First-principles data

## MgZnSSe (P3m1), -1.5% biaxial strain in the (0001) plane
PET-OMAD-S (machine-learned potential) results
mean atomic volume: 22.0 Å³/atom

## BiSbSeTe2, sheet, +3% biaxial strain in its plane
r2SCAN+D3(BJ) results
harmonic mean of the directional hole effective masses: 0.592 mₑ
strain energy per atom: 13.93 meV/atom
average in-plane stress (tensile positive): 2.315 N/m

## ZrWTe8 (P422), +2.4% uniaxial strain along [110]
PET-OMat-S (machine-learned potential) results
strain energy per atom: 2.388 meV/atom
uniaxial tensile stress (negative in compression): 1.008 GPa

## Sn4Se4TeS3, 2D form
HSE results
calculated smallest valence-to-conduction band gap at the same k-point: 1.396 eV

## cinnabar-type HgTe
GGA-PBE results
total-energy difference E − E_P3121: -0.12 meV/atom

## K2TaNbO6 (Fm-3m)
LAK results
total-energy difference E − E_Amm2: 7.31 meV/atom

## Ti3Fe5 (Im-3m), -3% biaxial strain in the (001) plane
GGA-PBEsol results
average DOS within approximately ±0.2 eV of the Fermi level: 0.676 states/eV per atom
spin polarization near the Fermi level: 38.46 %
highest spin moment of any atom: 2.306 μ_B
average in-plane normal stress (+ tensile, − compressive): -11.61 GPa

## TaCrAlC (P-3m1), at 15 GPa
GGA-PBEsol results
calculated bandgap energy: 0.00 eV

## Ge2CoZnS4 (P4/mmm)
GGA-PBEsol results
calculated bandgap energy: 0.00 eV

## B2NP (P-3m1)
GGA-PBEsol results
average DOS within approximately ±0.2 eV of the Fermi level: 0.097 states/eV per atom

## Li3Pb (Fm-3m)
GGA-PBE results
average DOS within approximately ±0.2 eV of the Fermi level: 0.327 states/eV per atom
avg. Fermi velocity vF: 8.219 10⁵ m/s

## A15 V3Si, on the lattice of V3Ge
r²SCAN results
lowest optical-branch frequency at the BZ center (negative for an imaginary mode): 85.80 cm-1

## TaNbN2 (P3m1)
PET-MAD-S 1.6 (machine-learned potential) results
mean atomic volume: 13.0 Å³/atom

## Ba2CdB6O12 (R-3)
GGA-PBE results
me*: 0.59 mₑ

## Sn2S3Se (P3m1)
HSEsol results
calculated bandgap energy: 1.46 eV

## Zr2C (R-3m)
GGA-PBEsol results
remark: without LO-TO splitting
ω_max(Γ): 575 cm-1